Within GAM, BaCrNbO₆Sr (#216) (AFM, alternating (111) planes) is found to have a largest spin moment on one atom of 2.900 μB and an energy relative to the ferromagnetic start of -28.84 meV per Cr atom.